compound, space group, method, shear modulus [GPa], Young's modulus [GPa], Poisson ratio, density [g/cm³], hydrostatic bulk modulus [GPa], universal anisotropy index, measured
ZnV₂O₂F₈, "P1̄, #2", r2SCAN+rVV10, 13.9, 34.0, 0.23, 3.36, 17.2, 4.6, -
chlorargyrite (AgCl), -, r²SCAN, 8.4, 23.8, 0.42, 5.58, 50.5, 1.2, "shear modulus = 7.1 GPa, Young's modulus = 20 GPa, Poisson's ratio = 0.41 (cerargyrite), density = 5.59 g/cm³ (rock salt), bulk modulus = 43.4 GPa (295 K, from elastic constants)"
Mn₃Ni₄Sn, "R3̄m, #166", r²SCAN, 52.9, 142, 0.34, 8.22, 150, 5.2, -
SrRuO4, I41/amd, r²SCAN, 18.4, 50.4, 0.37, 4.21, 63.6, 5.9, -